Simulation summary

formula  space group  case  theory  remark  result
orthorhombic Ta4NbMo3  Pmmm  neutral Ta-site vacancy (next to 6 Mo, 2 Nb and 6 Ta), vs. pure elements, 32 atoms/cell  DFT (r2SCAN)  -  formation energy 4.18 eV
monoclinic Mg2Pb3S3Se2  C2/m  Br substitutional on S (next to 3 Mg and 3 Pb), 1 of 9 replaced  DFT-PBEsol  -  calculated largest energy gap near the Fermi level 0.321 eV; calculated highest occupied to lowest unoccupied eigenvalue gap 0.000 eV
cubic MgZrPdAg  F-43m  -  EAM (force field)  -  volume 18.8 A^3/atom
tetragonal Mg2GeSe4  I-42m  -  LAK  doubtful: it includes the strain energy of another functional's geometry  E_form -0.92 eV per atom